First-principles data

rhombohedral La2Pd6P (space group No. 166) by DFT (r2SCAN) (remark: metallic, and in good metals electrons carry most of the heat) → bulk over shear modulus 4.41, longitudinal sound speed 4.16 km/s, transverse sound speed 1.74 km/s, mean sound speed 1.96 km/s, Debye temperature 221 K, minimum lattice thermal conductivity 0.61 W/(m K)
triclinic Na2S2O8 (space group No. 2) by DFT (r2SCAN) → electrons per atom (filled shells, S 3p) 1.3, band centre from the valence band top (filled shells, S 3p) -6.01 eV, electrons per atom (filled shells, O 2p) 4.7, band centre from the valence band top (filled shells, O 2p) -3.00 eV
monoclinic YPaS4 (space group No. 12) by r2SCAN+rVV10 → volume 26.9 Å³/atom
rhombohedral ZnPt3O8 (space group No. 166) by r2SCAN+rVV10 → electrons per atom (filled shells, Zn 3d) 9.9, band centre from the Fermi level (filled shells, Zn 3d) -5.18 eV, electrons per atom (filled shells, Pt 5d) 7.5, band centre from the Fermi level (filled shells, Pt 5d) -4.15 eV, electrons per atom (filled shells, O 2p) 4.8, band centre from the Fermi level (filled shells, O 2p) -3.85 eV